Task: estimate the r²SCAN result for Al2ScLaO6 (space group P4/mmm, tetragonal) (+2.25% shear, axes [100] and [001]).
Answer: calculated VBM–CBM gap 2.37 eV

Q: What does PBEsol+D3(BJ) give for C6H4BCl3N2Se (space group C2/m, monoclinic)?
A: The calculated VBM–CBM gap is 1.67 eV.